First-principles data

Calculations on AlIn3GaP5 [Pm] with HSE03 (remark: doubtful: it includes the strain energy of another functional's geometry) yield an energy relative to the composition-weighted average of In4GaP5 and Al4GaP5 in their R3m forms of 6.071 meV atom⁻¹.